- tetragonal Hf$_2$Nb$_2$Cu (space group I4/mmm, No. 139): PET-OMat-S (machine-learned potential) volume 18.4 Å³/atom
- Au7Si (space group Fm-3m): vdW-DF-cx volume 17.3 Å³/atom
- hexagonal Mn$_3$Ge (space group P6$_3$/mmc, No. 194), (0001) in-plane biaxial strain of +2.4%: DFT-PBEsol (remark: without LO-TO splitting) highest zone-center phonon 314 cm-1
- CoNiCuSn2 (space group P3m1), -2% biaxial strain in the (11-20) plane: DFT (r2SCAN) strain normal to the (11-20) plane 1.663 %
- Zr4NiGe (space group I422): MACE-MPA-0 (machine-learned potential) elastic constant C44 48.56 GPa, Poisson's ratio (Hill average) 0.330, longitudinal speed of sound in a polycrystal 4.885 km/s, transverse speed of sound in a polycrystal 2.458 km/s, elastic Debye temperature 305.1 K
- Ba4Ag3AuSb4 (space group C2): PET-MAD-S 1.6 (machine-learned potential) bulk modulus 44 GPa
- Mg3CdSe4 (space group P-4m2): DFT-PBEsol lowest optical phonon at the zone centre (negative if imaginary) 44.35 cm⁻¹
- trigonal GaAl$_2$P$_3$ (space group P3m1, No. 156): GW (G0W0 from PBE) calculated smallest direct gap 2.886 eV
- cubic Ba$_2$ZrSnO$_6$ (space group Fm$\bar{3}$m, No. 225): hybrid DFT (HSE06) density 6.725 g/cm³, mean distance to the nearest neighbour 2.243 Å, lattice constant a 8.308 Å, mean distance from Zr to its 6 nearest neighbours 2.087 Å, mean distance from Sn to its 6 nearest neighbours 2.067 Å
- Ca4YScS6 (space group C2/m), on the lattice of Ca4YScSe6: DFT (r2SCAN) mean distance to the nearest neighbour 2.849 Å, mean distance from the S site to its 6 nearest neighbours 2.903 Å
- tetragonal MgZnTe$_2$ (space group I$\bar{4}$2d, No. 122), (110) in-plane biaxial strain of -1%: hybrid DFT (HSE06) calculated smallest direct gap 2.712 eV, energy relative to the unstrained cell 1.431 meV/atom, mean in-plane stress, positive in tension -0.732 GPa
- tetragonal SrHfPd$_2$ (space group P4/mmm, No. 123): r2SCAN+rVV10 volume 21.3 Å³/atom